r²SCAN run on Ta2CrMn8Al (space group P3m1) (remark: doubtful) finished: density of states within about 0.4 eV of the Fermi level = 0.954 states/eV per atom, spin polarisation near the Fermi level = -2.83 %, largest spin moment on one atom = 2.843 μB
mBEEF run on Heusler ScAg2In finished: density of states within about 0.4 eV of the Fermi level = 0.368 states/eV per atom
r2SCAN+SOC run on monoclinic La4GeAsS2 (space group P2/m, monoclinic) finished: density of states within about 0.4 eV of the Fermi level = 0.277 states/eV per atom
rVV10 run on Nb2W2S5Te3 (space group Pm) finished: density of states within about 0.4 eV of the Fermi level = 0.453 states/eV per atom
HSE06 run on monoclinic Ba3Ga2Si2 (space group C2/m, monoclinic), substitutional aluminum impurity at the silicon site, 1 out of 10 finished: density of states within about 0.4 eV of the Fermi level = 0.336 states/eV per atom
v2-sregTM run on δ-Al3Ni2, substitutional arsenic impurity at the aluminum site (11-fold site), 1 out of 18 finished: density of states within about 0.4 eV of the Fermi level = 0.273 states/eV per atom
revTPSS run on rhombohedral ZrTi3C3N (space group R3m, rhombohedral), neutral titanium vacancy (site 3 of 3), 32-atom simulation cell finished: density of states within about 0.4 eV of the Fermi level = 0.213 states/eV per atom
TM run on cubic V3Co (space group Pm-3n, cubic), substitutional iridium impurity at the vanadium site, 1 out of 24 finished: density of states within about 0.4 eV of the Fermi level = 1.088 states/eV per atom